First-principles data

## AsCd2P3Si2 (C2)
WC results
mean electron mass: 0.33 m_e

## HgGa4As4S (R3m)
DFT-PBEsol results
remark: doubtful: the gap is so narrow that the bands may be inverted
mean electron mass: 0.02 m_e

## AsClTe (P3m1), 2D sheet, number of layers: 1
HSE06+D3(BJ) results
mean electron mass: 0.17 m_e

## Cs2F12La2PbSn (P3)
DFT (r2SCAN) results
mean electron mass: 0.90 m_e

## CaNi2S12Sr7 (R32)
hybrid DFT (HSE06) results
mean electron mass: 0.64 m_e

## BaFeIO6 (P312)
TASK results
remark: not the ground state
mean electron mass: 1.55 m_e

## Sr3PbO4 (Pm-3m)
MVS results
mean electron mass: 0.61 m_e

## Lu8O8H7F (R3m)
DFT-PBEsol results
mean electron mass: 0.84 m_e